Calculated properties

B3LYP run on Ba7LuW8O32 (No. 82) finished: theoretical density = 6.48 g/cm3, energy relative to competing phases = 64 meV per atom
r2SCAN+rVV10 run on Zn3In2S6 (No. 156) finished: theoretical density = 4.38 g/cm3, energy relative to competing phases = 78 meV per atom, cohesive energy per atom = 3.43 eV per atom; vs observed: Zn3In2S6 (hexagonal): density 4.23 g/cm³
r2SCAN run on Sc5Te8 (C2/m) finished: theoretical density = 5.16 g/cm3, energy relative to competing phases = 29 meV per atom, cohesive energy per atom = 4.30 eV per atom, Fermi-level density of states = 0.30 per eV per atom
r2SCAN+U+rVV10 run on YCr(BO3)2 (R-3) finished: theoretical density = 4.25 g/cm3, energy relative to competing phases = 18 meV per atom
r2SCAN+rVV10 run on YbAuSi (No. 44) finished: theoretical density = 11.47 g/cm3, energy relative to competing phases = -17 meV per atom, cohesive energy per atom = 4.45 eV per atom, Fermi-level density of states = 0.54 per eV per atom
r2SCAN run on Zn5In2S8 (C2) finished: theoretical density = 4.14 g/cm3, energy relative to competing phases = 24 meV per atom, cohesive energy per atom = 3.27 eV per atom
r2SCAN+rVV10 run on SrPb31Se32 (No. 221), spin-unpolarized finished: theoretical density = 8.09 g/cm3, cohesive energy per atom = 3.61 eV per atom
r2SCAN run on LiIrO3 (No. 161) finished: theoretical density = 8.55 g/cm3, cohesive energy per atom = 4.70 eV per atom, Fermi-level density of states = 0.573 per eV per atom
r2SCAN run on BaMo3O10 (P21/c) finished: theoretical density = 5.00 g/cm3, energy relative to competing phases = 6 meV per atom, cohesive energy per atom = 5.74 eV per atom
r2SCAN run on scheelite-type SrZnF4 finished: theoretical density = 4.41 g/cm3, energy relative to competing phases = 17 meV per atom, cohesive energy per atom = 4.53 eV per atom
r2SCAN run on Hf2CN (No. 166) finished: theoretical density = 13.19 g/cm3, energy relative to competing phases = 9 meV per atom, cohesive energy per atom = 7.84 eV per atom, Fermi-level density of states = 0.22 per eV per atom
r2SCAN run on Mg24NiB8N24 (No. 156), spin-unpolarized finished: theoretical density = 2.51 g/cm3, cohesive energy per atom = 4.65 eV per atom, Fermi-level density of states = 0.08 per eV per atom
r2SCAN run on loellingite FeAs2 finished: theoretical density = 7.59 g/cm3, cohesive energy per atom = 3.60 eV per atom; vs observed: density 7.47 g/cm³ (marcasite, from X-ray cell)
r2SCAN run on Y2Pt3In5 (Cmc21) finished: theoretical density = 10.32 g/cm3, energy relative to competing phases = 17 meV per atom, cohesive energy per atom = 4.59 eV per atom, Fermi-level density of states = 0.49 per eV per atom
r2SCAN+rVV10 run on wurtzite BeTe (No. 186), spin-unpolarized finished: theoretical density = 5.03 g/cm3, cohesive energy per atom = 3.64 eV per atom; vs observed: BeTe (F-43m): cohesive energy 661 kJ/mol, or 3.43 eV per atom (heats of formation); BeTe (zincblende, F-43m): density 5.09 g/cm³ (calculated density)
r2SCAN run on α-TiO finished: theoretical density = 4.95 g/cm3, cohesive energy per atom = 6.51 eV per atom, Fermi-level density of states = 0.118 per eV per atom; vs observed: density 4.93 g/cm³ (α, monoclinic, theoretical density); TiO (phase not stated): cohesive energy 6.4197 eV per atom (enthalpy of atomisation at 298.15 K)
r2SCAN run on ScInTe3 (No. 166), spin-unpolarized finished: theoretical density = 5.14 g/cm3, cohesive energy per atom = 3.57 eV per atom
r2SCAN+rVV10 run on Sc2HfS4 (C2/m) finished: theoretical density = 4.86 g/cm3, energy relative to competing phases = 36 meV per atom, cohesive energy per atom = 5.97 eV per atom, Fermi-level density of states = 0.32 per eV per atom
r2SCAN run on RuAl6 (Cmcm) finished: theoretical density = 4.03 g/cm3, energy relative to competing phases = 0 meV per atom, cohesive energy per atom = 4.33 eV per atom, Fermi-level density of states = 0.27 per eV per atom
r2SCAN+U+rVV10 run on MnSeO4 (No. 62) finished: theoretical density = 4.12 g/cm3, energy relative to competing phases = 74 meV per atom; vs observed: density 4.077 g/cm³ (β, ZnSO4 type, X-ray density)
r2SCAN run on ZnRuO4 (P21/c) finished: theoretical density = 6.02 g/cm3, energy relative to competing phases = 78 meV per atom, cohesive energy per atom = 4.28 eV per atom, Fermi-level density of states = 0.38 per eV per atom
r2SCAN run on Zr2CuGeSi3 (No. 63) finished: theoretical density = 5.87 g/cm3, energy relative to competing phases = 24 meV per atom, cohesive energy per atom = 5.31 eV per atom, Fermi-level density of states = 0.28 per eV per atom
r2SCAN run on CuCd2InSe4 (No. 121) finished: theoretical density = 5.60 g/cm3, energy relative to competing phases = 9 meV per atom, cohesive energy per atom = 2.97 eV per atom
r2SCAN+rVV10 run on Li2Se2 (No. 2) finished: theoretical density = 3.44 g/cm3, energy relative to competing phases = 56 meV per atom, cohesive energy per atom = 3.17 eV per atom
r2SCAN+rVV10 run on Nb3WS8 (No. 160) finished: theoretical density = 5.17 g/cm3, energy relative to competing phases = 18 meV per atom, cohesive energy per atom = 5.57 eV per atom, Fermi-level density of states = 0.42 per eV per atom
r2SCAN run on HfTi2O6 (No. 136) finished: theoretical density = 6.16 g/cm3, energy relative to competing phases = 41 meV per atom, cohesive energy per atom = 7.09 eV per atom
r2SCAN run on LaMgNi2Sn2 (No. 164) finished: theoretical density = 6.96 g/cm3, energy relative to competing phases = 36 meV per atom, cohesive energy per atom = 4.08 eV per atom, Fermi-level density of states = 0.61 per eV per atom
r2SCAN run on Pb16AuZr15O48 (P1) finished: theoretical density = 8.10 g/cm3, energy relative to competing phases = 62 meV per atom, cohesive energy per atom = 5.94 eV per atom
r2SCAN run on Cu2SiTeSe2 (No. 44) finished: theoretical density = 5.42 g/cm3, energy relative to competing phases = 21 meV per atom
r2SCAN+rVV10 run on Mg4CdTe5 (No. 82) finished: theoretical density = 4.19 g/cm3, energy relative to competing phases = 2 meV per atom, cohesive energy per atom = 3.02 eV per atom
r2SCAN run on InGaS3 (P61) finished: theoretical density = 3.89 g/cm3, energy relative to competing phases = -9 meV per atom, cohesive energy per atom = 3.60 eV per atom
r2SCAN run on SmPd3S4 (No. 223) finished: theoretical density = 6.58 g/cm3, energy relative to competing phases = -21 meV per atom, Fermi-level density of states = 0.43 per eV per atom